First-principles data

| Crystal | System | Theory | Shortest Co···O contact between neighbouring molecules [angstrom] |
|---|---|---|---|
| Co3(CO)9Se (solid) | molecular crystal, space group P-1, Z = 2 in the primitive cell | rev-vdW-DF2 | 3.87 |